amorphous In-Ga-Zn oxide (In:Ga:Zn = 4:2:3), O atom (bonded to 3 In; 3.92 Å from the defect) at interstitial H (charge -1; as a hydroxyl; nearest metals Ga at 2.2 Å, Zn at 2.2 Å, Ga at 2.5 Å, Zn at 2.6 Å and In at 3.1 Å) by DFT (r2SCAN) (remark: such values missed their lab check; a learned potential made the glass; metals trap two of the electrons, and in HSE06 such forms are almost never as stable as charge +1; includes a lasting rearrangement of the glass) → oxygen-17 quadrupolar coupling C_Q 5.32 MHz, quadrupole asymmetry parameter η 0.12
underdense amorphous InGaZnO₄ of density 4.75 g/cm³, O atom (bonded to 1 In and 2 Zn; 3.26 Å from the defect) at an O vacancy holding one H (charge +1; as H on metal; the missing O was bonded to 1 In, 1 Ga and 1 Zn; nearest metals Zn at 1.8 Å, Ga at 2.2 Å, In at 2.2 Å, Ga at 3.2 Å and Zn at 3.7 Å) by LAK on r2SCAN geometries (remark: such values missed their lab check; a learned potential made the glass) → oxygen-17 quadrupolar coupling C_Q 5.26 MHz
amorphous In-Ga-Zn-O (In:Ga:Zn = 4:1:1), O atom (bonded to 4 In at 2.15 to 2.18 Å), defect-free, quenched sample 4 by r2SCAN with semicore states (remark: such values missed their lab check; a learned potential made the glass) → oxygen-17 quadrupolar coupling C_Q 2.50 MHz
a-In-Ga-O (cation ratio In:Ga = 2:1), O atom (bonded to 3 In and 1 Ga; 3.37 Å from the defect) at an O vacancy (charge 0; the missing O was bonded to 3 In and 1 Ga; nearest metals In at 1.7 Å, In at 2.0 Å, Ga at 2.2 Å, In at 2.7 Å and Ga at 3.3 Å) by LAK on r2SCAN geometries (remark: such values missed their lab check; a learned potential made the glass; includes a lasting rearrangement of the glass) → oxygen-17 quadrupolar coupling C_Q 2.06 MHz
amorphous Ga-Zn oxide (Ga:Zn = 5:1), O atom (bonded to 3 Ga; 2.51 Å from the defect) at an O vacancy (charge 0; the missing O was bonded to 2 Ga and 1 Zn; nearest metals Ga at 1.6 Å, Ga at 1.8 Å, Zn at 2.5 Å, Ga at 3.0 Å and Ga at 3.3 Å) by LAK on r2SCAN geometries (remark: such values missed their lab check; a learned potential made the glass) → oxygen-17 quadrupolar coupling C_Q 3.86 MHz
amorphous In-Zn oxide (In:Zn = 1:5), O atom (bonded to 2 In and 2 Zn; 3.83 Å from the defect) at an O vacancy holding two H (charge +2; as one H on metal and a hydroxyl; the missing O was bonded to 3 In; nearest metals In at 2.1 Å, In at 2.2 Å, In at 2.9 Å, Zn at 3.5 Å and In at 3.6 Å) by DFT (r2SCAN) (remark: such values missed their lab check; a learned potential made the glass; the sign means little, as η is near 1) → oxygen-17 quadrupolar coupling C_Q -3.24 MHz, quadrupole asymmetry parameter η 0.90
a-In-Ga-O (cation ratio In:Ga = 1:1), O atom (bonded to 2 In and 2 Ga at 1.88 to 2.31 Å), defect-free, quenched sample 2 by r2SCAN with semicore states (remark: such values missed their lab check; a learned potential made the glass) → oxygen-17 quadrupolar coupling C_Q -2.83 MHz
amorphous In-Ga-Zn-O (In:Ga:Zn = 1:3:2), O atom (bonded to 2 In, 1 Ga and 1 Zn; 3.86 Å from the defect) at an O vacancy (charge 0; the missing O was bonded to 1 In, 1 Ga and 1 Zn; nearest metals Zn at 1.7 Å, In at 2.0 Å, Ga at 2.6 Å, Zn at 3.2 Å and Ga at 3.6 Å) by DFT (r2SCAN) (remark: such values missed their lab check; a learned potential made the glass) → oxygen-17 quadrupolar coupling C_Q -3.90 MHz, quadrupole asymmetry parameter η 0.81
a-In-Ga-O (cation ratio In:Ga = 3:1), O atom (bonded to 3 In and 1 Ga; 3.63 Å from the defect) at interstitial H (charge +1; as a hydroxyl; nearest metals In at 2.5 Å, In at 2.6 Å, In at 2.8 Å, In at 2.9 Å and In at 2.9 Å) by DFT (r2SCAN) (remark: such values missed their lab check; a learned potential made the glass) → oxygen-17 quadrupolar coupling C_Q 3.82 MHz, quadrupole asymmetry parameter η 0.19
amorphous In-Ga-Zn-O (In:Ga:Zn = 1:3:6), O atom (bonded to 2 Ga and 1 Zn; 3.93 Å from the defect) at interstitial H (charge +1; as a hydroxyl; nearest metals Zn at 2.4 Å, Zn at 2.5 Å, Zn at 2.5 Å, Zn at 2.6 Å and Ga at 2.8 Å) by LAK on r2SCAN geometries (remark: such values missed their lab check; a learned potential made the glass) → oxygen-17 quadrupolar coupling C_Q 5.16 MHz
amorphous In-Ga-Zn-O (In:Ga:Zn = 3:1:2), O atom (bonded to 2 In and 1 Zn at 2.02 to 2.18 Å), defect-free, quenched sample 4 by HSE06 on r2SCAN geometries (remark: such values missed their lab check; a learned potential made the glass) → oxygen-17 quadrupolar coupling C_Q 5.10 MHz
amorphous In-Ga-Zn-O (In:Ga:Zn = 1:2:1), O atom (bonded to 1 In and 2 Ga; 3.49 Å from the defect) at interstitial H (charge +1; as a hydroxyl; nearest metals Zn at 2.4 Å, Zn at 2.5 Å, Zn at 2.7 Å, Ga at 3.1 Å and Ga at 3.1 Å) by HSE06 on r2SCAN geometries (remark: such values missed their lab check; a learned potential made the glass; the sign means little, as η is near 1) → oxygen-17 quadrupolar coupling C_Q 3.24 MHz
amorphous In-Ga-Zn-O (In:Ga:Zn = 5:1:6), O atom (bonded to 2 Ga and 1 Zn; 3.35 Å from the defect) at an O vacancy (charge 0; the missing O was bonded to 2 In, 1 Ga and 1 Zn; nearest metals Ga at 1.6 Å, In at 1.8 Å, Zn at 2.3 Å, In at 2.7 Å and In at 3.5 Å) by HSE06 on r2SCAN geometries (remark: such values missed their lab check; a learned potential made the glass) → oxygen-17 quadrupolar coupling C_Q 5.03 MHz
a-In-Ga-O (cation ratio In:Ga = 1:2), O atom (neighbours Ga at 1.80 Å (which has 4 O), Ga at 1.83 Å (4 O), In at 2.22 Å (4 O); 3.0 Å from the defect) at an O vacancy (charge 0; the missing O was bonded to 1 In and 3 Ga; nearest metals In at 1.8 Å, Ga at 1.9 Å, Ga at 2.3 Å, Ga at 2.3 Å and Ga at 3.2 Å) by DFT (r2SCAN) (remark: such values missed their lab check; a learned potential made the glass) → oxygen-17 quadrupolar coupling C_Q 4.90 MHz, quadrupole asymmetry parameter η 0.41
amorphous Ga-Zn oxide (Ga:Zn = 2:1), O atom (bonded to 3 Ga; 3.77 Å from the defect) at interstitial H (charge -1; as a hydroxyl; nearest metals Ga at 2.5 Å, Ga at 2.5 Å, Zn at 2.6 Å, Zn at 2.7 Å and Ga at 3.1 Å) by DFT (r2SCAN) (remark: such values missed their lab check; a learned potential made the glass; metals trap two of the electrons, and in HSE06 such forms are almost never as stable as charge +1; includes a lasting rearrangement of the glass) → oxygen-17 quadrupolar coupling C_Q 6.76 MHz, quadrupole asymmetry parameter η 0.20
a-In-Zn-O (cation ratio In:Zn = 1:2), O atom (bonded to 3 In and 1 Zn; 3.13 Å from the defect) at an O vacancy holding two H (charge 0; as two H on metals; the missing O was bonded to 2 In and 2 Zn; nearest metals Zn at 1.9 Å, In at 2.1 Å, In at 2.2 Å, Zn at 3.0 Å and Zn at 3.3 Å) by LAK on r2SCAN geometries (remark: such values missed their lab check; a learned potential made the glass) → oxygen-17 quadrupolar coupling C_Q 2.03 MHz